Calculated properties

| Formula | Symmetry | Case | Theory | Remark | Result |
|---|---|---|---|---|---|
| CsKMgSnS$_{4}$ | I222 | - | GAM | - | directional harmonic mean hole mass ⟨1/m$_{h}$*⟩⁻¹ 0.996 mₑ; highest zone-center phonon frequency of the computed cell 352.1 1/cm; ΔH$_{mix}$ relative to Cs$_{2}$MgSnS$_{4}$ (I$\bar{4}$2m) and K$_{2}$MgSnS$_{4}$ (I$\bar{4}$2m) 8.647 meV atom⁻¹ |
| K2 S1 Sb2 Se2 Te1 | P1 | - | r2SCAN | - | directional harmonic mean hole mass ⟨1/m$_{h}$*⟩⁻¹ 0.951 mₑ; ΔH$_{mix}$ relative to K$_{2}$Sb$_{2}$SSe$_{3}$ (P1) and K$_{2}$Sb$_{2}$STe$_{3}$ (P1) 1.699 meV atom⁻¹ |
| C$_{3}$NH$_{5}$Br | P$\bar{1}$ | sheet, 1L | HSE06+D3 | doubtful | directional harmonic mean hole mass ⟨1/m$_{h}$*⟩⁻¹ 2.985 mₑ |
| Ga2PbBr6 | R3 | - | optPBE-vdW | - | directional harmonic mean hole mass ⟨1/m$_{h}$*⟩⁻¹ 1.258 mₑ |
| Y$_{2}$Sc$_{2}$Cu$_{4}$O$_{4}$Te$_{3}$Se | I4mm | - | PBEsol | - | directional harmonic mean hole mass ⟨1/m$_{h}$*⟩⁻¹ 0.443 mₑ |
| MgS$_{2}$C$_{2}$O$_{6}$F$_{6}$ | R$\bar{3}$ | sheet, N = 2 layers | rVV10 | doubtful | directional harmonic mean hole mass ⟨1/m$_{h}$*⟩⁻¹ 5.364 mₑ |
| TeP$_{2}$O$_{6}$F$_{2}$ | P$\bar{3}$ | - | HLE16 | - | directional harmonic mean hole mass ⟨1/m$_{h}$*⟩⁻¹ 2.858 mₑ |
| Ga$_3$AlInBP$_6$ | Cm, #8 | - | r2SCAN-L | - | directional harmonic mean hole mass ⟨1/m$_{h}$*⟩⁻¹ 0.268 mₑ |
| MgS | Cm | - | MS1 | - | directional harmonic mean hole mass ⟨1/m$_{h}$*⟩⁻¹ 0.838 mₑ |
| AsPN2F4 | Cm | - | LDA | doubtful | directional harmonic mean hole mass ⟨1/m$_{h}$*⟩⁻¹ 2.787 mₑ |
| KNa$_{2}$H$_{3}$Cl$_{6}$ | C2/m | - | PBEsol | doubtful | directional harmonic mean hole mass ⟨1/m$_{h}$*⟩⁻¹ 1.407 mₑ |
| Cs4ZnAs2 | R-3m | - | r2SCAN+SOC | - | directional harmonic mean hole mass ⟨1/m$_{h}$*⟩⁻¹ 1.342 mₑ |
| NaLiH$_{2}$Se$_{2}$ | Pnn2 | - | MS1 | - | directional harmonic mean hole mass ⟨1/m$_{h}$*⟩⁻¹ 1.115 mₑ |
| CaMnF$_{6}$ | C2/m | - | PBEsol | doubtful | directional harmonic mean hole mass ⟨1/m$_{h}$*⟩⁻¹ 6.376 mₑ |
| Cs2 Hg1 Sn1 Te4 | I-42m | - | PBEsol | - | directional harmonic mean hole mass ⟨1/m$_{h}$*⟩⁻¹ 0.477 mₑ; Hill shear modulus 7.52 GPa; Young's modulus (Voigt–Reuss–Hill average) 19.55 GPa; elastic modulus C$_{11}$ 27.58 GPa; elastic modulus C$_{12}$ 10.44 GPa |
| Ge$_{4}$Se$_{5}$O$_{3}$ | P1 | - | r2SCAN | doubtful | directional harmonic mean hole mass ⟨1/m$_{h}$*⟩⁻¹ 0.901 mₑ |